BaSrPt2Al2 [No. 25], (1+1) SL; GGA-PBEsol; mean distance from Sr to its 12 nearest neighbours 3.445 Å